First-principles data

| crystal | symmetry | functional | result |
|---|---|---|---|
| Rb3La2ErSe6 | C2/m | r2SCAN+rVV10 | splitting of the top two valence bands 0.00 eV |
| BaAu2F12 | P1 | r2SCAN+rVV10 | mean net atomic charge of Ba from Bader analysis 1.78 e; mean net atomic charge of Au from Bader analysis 2.19 e; mean net atomic charge of F from Bader analysis -0.51 e |
| La2CuGa3 | P-6m2, no. 187 | DFT (r2SCAN) | bare Drude plasma energy 3.22 eV; smallest eigenvalue of the unscreened plasma frequency tensor 2.54 eV; lowest plasmon energy 12.69 eV; localized surface plasmon resonance quality factor −ε_1/ε_2 at 633 nm 0.15; solar absorptance of an opaque sample 46 %; luminous transmittance of a 10 nm thick film 33 % |
| K3Na2CuF9 | P21/m | DFT (r2SCAN) | per-atom electron population of the occupied K(3p) states 6.0; centre of gravity of the occupied K 3p states with respect to the Fermi energy -10.09 eV; per-atom electron population of the occupied Cu(3d) states 8.7; centre of gravity of the occupied Cu 3d states with respect to the Fermi energy -3.23 eV; per-atom electron population of the occupied F(2p) states 5.7; centre of gravity of the occupied F 2p states with respect to the Fermi energy -1.70 eV |